DFT results

Within r²SCAN+D3(BJ), BrCaI$_3$Sr [C2/m] is found to have a mean distance from I to its 3 nearest neighbours of 3.200 Å and a mean distance from Br to its 3 nearest neighbours of 3.003 Å.
Within PET-OMat-S (machine-learned potential), the Mg-Cd-Sc-In compound Mg$_2$CdSc$_6$In$_3$ [C2/m] is found to have a shear modulus (Hill average) of 29.55 GPa, a Young's modulus (Hill average) of 76.19 GPa, a highest zone-centre vibration of the computed cell of 273.3 cm⁻¹, a Poisson's ratio (Hill average) of 0.289, a longitudinal speed of sound in a polycrystal of 4.575 km/s and a transverse speed of sound in a polycrystal of 2.491 km/s.
Within r²SCAN+D3(BJ)-ATM, Al$_2$Ga$_2$O$_8$Si [C2/m] (remark: doubtful: it includes the strain energy of another functional's geometry) is found to have an energy of mixing from Al4SiO8 and Ga4SiO8 in the C2/m structure of -9.613 meV/atom.
the zirconium titanium sulfide Zr$_3$TiS$_8$ [R$\bar{3}$m] (at 2 GPa) was studied in r²SCAN+D3(BJ), where its lowest optical phonon at the zone centre (negative if imaginary) equals 53.91 cm⁻¹.
Within PBEsol, Ga$_3$In$_3$P$_4$Sb$_2$ [Cm] (+1.6% biaxial strain in the (001) plane) is found to have a volume of 25.7 Å³ per atom.
Within r2SCAN, the gold tin antimonide AuSnSb$_2$ [Cmmm] (remark: without LO-TO splitting) is found to have a top optical phonon of 130 cm⁻¹.
the Mo-Al compound Mo$_3$Al [Immm] was studied in MACE-MPA-0 (machine-learned potential), where its volume equals 15.5 Å³ per atom.
the indium lead iodide In$_2$PbI$_6$ [R3] was studied in HSE06, where its mean electron mass equals 0.82 electron masses.
the mercury zinc tin antimonide HgZnSn$_2$Sb$_4$ [I$\bar{4}$] (+4.5% shear strain between [110] and [001]) was studied in LDA, where its energy relative to the unstrained cell equals 5.732 meV/atom and its shear stress equals 1.286 GPa.
Within PET-MAD-S 1.6 (machine-learned potential), GaHKP [P3m1] (remark: without LO-TO splitting) is found to have a top optical phonon of 1596 cm⁻¹.
Within r2SCAN, the beryllium mercury sulfide BeHgS$_2$ [I$\bar{4}$2d] is found to have a volume of 19.3 Å³ per atom.
the potassium tantalum fluoride KTaF$_6$ [Fm$\bar{3}$m] was studied in PBEsol+D3(BJ)-ATM, where its static permittivity equals 3.6.